First-principles data

Q: What does GGA-PBEsol give for ordered FeGa0.5Al0.5 in P4/mmm, #123?
A: The total density of states (TDOS) at EF is 1.140 states/eV per atom, the ⟨vF⟩ is 2.605 10⁵ m/s, the spin polarization P close to the Fermi level is -75.99 % and the highest spin magnetic moment among all atomic sites is 0.755 μ_B.

Q: What does GGA-PBEsol give for RuMoP in P-62m?
A: The total density of states (TDOS) at EF is 0.779 states/eV per atom.

Q: What does GGA-PBE give for L12 AuCu3 in Pm-3m (remark: doubtful)?
A: The total density of states (TDOS) at EF is 0.328 states/eV per atom and the ⟨vF⟩ is 8.317 10⁵ m/s.

Q: What does GGA-PBE give for L12 FePd3 in Pm-3m?
A: The total density of states (TDOS) at EF is 0.654 states/eV per atom, the ⟨vF⟩ is 3.274 10⁵ m/s, the spin polarization P close to the Fermi level is -44.46 % and the highest spin magnetic moment among all atomic sites is 3.621 μ_B.
In the lab, FePd3 (Pm-3m) shows an ordered moment of 3 μB (Cu3Au (L1_2) type, ordered, for Fe, extrapolated to 0 K, neutron diffraction and magnetization).

Q: What does revTPSS give for MnTe in P6_3/mmc, #194 (at 4 GPa)?
A: The total density of states (TDOS) at EF is 0.909 states/eV per atom, the ⟨vF⟩ is 2.917 10⁵ m/s, the spin polarization P close to the Fermi level is -33.59 % and the highest spin magnetic moment among all atomic sites is 1.797 μ_B.
Experiment gives MnTe (NiAs type, P63/mmc) at ambient pressure an ordered moment of 5 μB (for Mn).

Q: What does GGA-PBE give for SrHfBi2Sb4 in P4/mmm, #123 (+1% biaxial strain in the (001) plane) (remark: doubtful)?
A: The total density of states (TDOS) at EF is 0.617 states/eV per atom.

Task: estimate the r²SCAN result for TaSiC2 in P6_3mc, #186.
Answer: total density of states (TDOS) at EF 0.328 states/eV per atom

Task: estimate the DFT-LDA result for a sheet of MnFeBr4 (+4% uniaxial strain in its plane, at right angles to a shortest lattice vector, other dimensions held).
Answer: total density of states (TDOS) at EF 1.162 states/eV per atom, spin polarization P close to the Fermi level -100 % and highest spin magnetic moment among all atomic sites 4.337 μ_B